compound & symmetry & case & theory & WF [eV] \\
\hline
MgPt3O8 & R-3m & sheet, 1 layer & DFT-LDA & 7.48 \\
V6W5Mo & Immm & (001) surface, 19.3 Å film & HSE06 hybrid DFT & 4.98 \\